DFT results

[r2SCAN] Ti2CuSi2 (C2/m): magnetization M = 0.00 μ_B/atom
[HSE06+D3] lead bismuth oxyiodide (I4mm, tetragonal): mean atomic volume = 21.2 Å3/atom
[r2SCAN] Cs₂Li₂As (I4/mmm, tetragonal): transparency bandwidth above the lowest plasmon energy = 0.39 eV, width of the hyperbolic energy window = 0.54 eV, chroma C* = 14, CIE 1976 lightness (L*) = 42, colour coordinate a* = 10, b* value = -9
[strained cells' stresses (r2SCAN+rVV10)] ZnS (P6222): longitudinal elastic stiffness given to AMSET = 149 GPa
[an index that was given by hand] Sc₃RhZn₂ (Cmmm, orthorhombic), gap: HSE06, wavelength: 193, period: 100, width: 30, height: 150 (remark: with an index that was given by hand): wire-grid polarizer extinction ratio at 193 nm = 7.0 dB, transmission of the wire grid at 193 nm = 26 %, film n at 193 nm = 0.65, thin-film extinction coefficient (k) at λ = 193 nm = 2.01
[r2SCAN+rVV10] α-iron(100) surface: work function Φ = 3.82 eV; vs experiment: work function 4.6 eV (single crystal, (100) face, recommended from several methods)
[r2SCAN+DMFT at 600 K with a fixed double counting] Zr₂Mn₃Ni (P6₃/mmc, hexagonal), double counting: fixed, bands: r2scan, kelvin: 600: relative resistivity variation (assumed scattering rate 1/τ → 0.1/τ) = 9 %, paramagnetic-state electron thermal conductivity at 600 K from dynamical mean-field theory = 12.3 W/(m·K)
[r2SCAN] BaMgSbF (P4/nmm): K_0 = 42 GPa